DFT results

At the r²SCAN+rVV10 level, a shorted capacitor of tetragonal (P4mm) PbZr0.5Ti0.5O3 (001) between Ni-ended NiAl(001) electrodes (16 cation planes thick, ending in (Zr,Ti)O2 below and PbO above, ordered alloy, CsCl-type NiAl strained to fit the film, abrupt single-domain model, polarized away from the top interface, at the interface that the polarization points toward) (remark: not checked against measurements) shows an interfacial O–Ni contact density (O in the film, Ni in the electrode) of 12.6 per nm², a minimum distance between O in the film and Ni in the electrode of 2.00 Å, an average O(film)–Ni(electrode) contact distance of 2.00 Å, an interfacial Ti–Ni contact density (Ti in the film, Ni in the electrode) of 12.6 per nm², a minimum distance between Ti in the film and Ni in the electrode of 2.62 Å and an average Ti(film)–Ni(electrode) contact distance of 2.64 Å.